| Crystal | Symmetry | Method | Calculated bandgap energy [eV] |
|---|---|---|---|
| ordered LaAl₀.₂₅Ga₀.₇₅O₃ | P1̄, No. 2 | HISS | 6.59 |